Simulation summary

| crystal | space group | case | functional | computed band gap [eV] |
|---|---|---|---|---|
| orthorhombic BaMgSi(010) surface | Pnma, #62 | 7.1 Å thick film | HSE06 hybrid DFT | 0.18 |
| tetragonal Nb5Ru | P4/mmm, #123 | - | HSE06 hybrid DFT | 0.00 |
| Y2FeRu3As2P2 | C2 | - | HISS+SOC | 0.00 |
| tetragonal LiCu2TaSe4 | P-42m, #111 | - | GW (G₀W₀@r2SCAN) | 2.52 |
| monoclinic ordered Fe5Sn0.5Si0.5 | C2/m, #12 | - | PBEsol+DMFT | 0.00 |
| Y3RhNi | P21/m | (010) surface, 3.9 Å film | r2SCAN+rVV10 | 0.00 |
| tetragonal NaAlSe2(100) surface | I4/mcm, #140 | 15.1 Å thick film | DFT-LDA | 2.05 |
| Ga4SiGeSe2 | I-4 | - | M06-SX | 1.73 |
| Si2CGe | Cm | (010) surface, 6.6 Å film | HSE06 hybrid DFT | 0.92 |
| monoclinic SrCaAg | C2/m, #12 | - | HSE06 hybrid DFT | 0.00 |
| cubic Zr2Ir6B | Fm-3m, #225 | - | HSE06 hybrid DFT | 0.00 |
| orthorhombic NaLiTe | Pnma, #62 | - | GW (G₀W₀@PBEsol) | 3.53 |